Computed values

Crystal; Space group; Method; Remark; Result
Im-3m Na(100) on P63mc BeO(10-10); -; r2SCAN+rVV10; -; "shortest distance across 2.34 Å; interface dipole 0.212 eV"
SrBi2Ta2O9(100) grown on La4Ti3O12(10-14); -; r2SCAN+rVV10; -; "work of separation 1.51 J/m²; shortest distance across 2.09 Å; interface dipole 1.69 eV"
Cu(111) grown on SrCaSi(100); -; r2SCAN+rVV10; this method failed a lab check: work of separation; work of separation 1.21 J/m²
K2Se3(010)/Si(100) stack; -; r2SCAN+rVV10 with HSE06 band edges; -; "valence offset (film less substrate) -0.554 eV; conduction offset (film less substrate) -0.186 eV"
Pt3Te4(0001) grown on Cu(110), fit 2; -; r2SCAN+rVV10; -; "work of separation 1.69 J/m²; shortest distance across 2.57 Å; contact potential 0.266 eV"
Al2O3(0001) (corundum type)–Ni(001) interface; -; r2SCAN+rVV10; -; spacing 1.76 Å
In0.1875Al0.125Ga0.6875As0.8125P0.1875/In0.125Ga0.875As0.8125P0.1875 on GaAs(001); -; HSE06+SOC; -; "electron barrier from the first layer into the second -0.0766 eV; hole barrier from the first layer into the second -0.0445 eV; calculated first layer's gap 1.42 eV; calculated second layer's gap 1.30 eV"
Ta2C(0001) grown on V2Se9(110); -; r2SCAN+rVV10; -; "shortest distance across 2.49 Å; interface dipole -0.0644 eV"
P63/mmc Sm(0001) on Fm-3m BaF2(111); -; r2SCAN+rVV10 with HSE06 band edges; "this method failed a lab check: a barrier's change between two metals on one substrate; 4f levels left out"; "electron barrier 1.37 eV; hole barrier 7.47 eV"
Ta(100) grown on cubic LaAlO3(100), fit 2; -; r2SCAN+rVV10; -; "shortest distance across 2.13 Å; interface dipole 1.80 eV"
P4/mbm Hf3Ge2(110) on Immm CsS(101); -; r2SCAN+rVV10; this method failed a lab check: work of separation; work of separation 1.78 J/m²
Cu2ZnGeSe4(101)/Li2O(111) stack; -; r2SCAN+rVV10 with HSE06 band edges; -; "valence offset (film less substrate) 0.684 eV; conduction offset (film less substrate) -5.19 eV"
tetragonal ZrO2(100)/CuBS2(101) stack, fit 2; -; r2SCAN+rVV10 with HSE06 band edges; -; "valence offset (film less substrate) -3.23 eV; conduction offset (film less substrate) -0.270 eV"
hexagonal C(0001) grown on Bi2Ti4O11(100); -; r2SCAN+rVV10; -; "shortest distance across 3.11 Å; interface dipole -0.185 eV"
Fm-3m ScSe(100) on F-43m InSb(110); -; r2SCAN+rVV10; -; "shortest distance across 2.85 Å; interface dipole -1.56 eV"
amorphous La0.8Zr0.2O1.6/GaN interface; -; r2SCAN with hybrid band edges; a learned potential made the glass; hole barrier 0.437 eV
Mn5Ge3(0001) contact on RbErO2(0001); -; r2SCAN+rVV10 with HSE06 band edges; "this method failed a lab check: a barrier's change between two metals on one substrate; 4f levels left out"; "electron barrier 2.44 eV; hole barrier 2.65 eV"
BaPd(111) grown on HfGe2(001); -; r2SCAN+rVV10; -; "work of separation 1.60 J/m²; shortest distance across 2.43 Å; contact potential -1.71 eV"
ferroelectric orthorhombic HfO2(100) grown on Ba4As2O(001); -; r2SCAN+rVV10; -; "work of separation 1.08 J/m²; shortest distance across 2.64 Å; interface dipole 1.95 eV"
Au(110) contact on Te2O5(100), fit 4; -; r2SCAN+rVV10 with HSE06 band edges; this method failed a lab check: a barrier's change between two metals on one substrate; "electron barrier 1.19 eV; hole barrier 2.14 eV"
TiC(100) contact on BaHfN2(001); -; r2SCAN+rVV10 with HSE06 band edges; this method failed a lab check: a barrier's change between two metals on one substrate; "electron barrier 0.162 eV; hole barrier 1.98 eV"
Ga3 Ge1 La4; Pmm2; r²SCAN; -; "shear modulus 31 GPa; Young's modulus 79 GPa"
Immm Na2PtO2(011) on I-42m Cu2HgSiTe4(103); -; r2SCAN+rVV10 with HSE06 band edges; -; "valence offset (film less substrate) -0.0738 eV; conduction offset (film less substrate) 2.42 eV"
Y2Si; Cmcm; r²SCAN; the crystal is unstable; energy given off on taking up solid Mg 0.95 eV per Mg atom